According to r²SCAN, O on As's site in CuAu-I ordered InGaAs2 [P-4m2] (In and Ga in alternate (001) planes (the real alloy is mostly random), charge +1) has an avg. Bader charge (2 As sites, 4.1 Å from defect center) of -0.69 e, an avg. Bader charge (2 As sites, 4.3 Å from defect center) of -0.69 e, an avg. Bader charge (2 In sites, 4.4 Å from defect center) of 0.70 e, an avg. Bader charge (2 As sites, 4.6 Å from defect center) of -0.69 e and an As Bader charge (one atom, 4.9 Å from the defect center) of -0.69 e.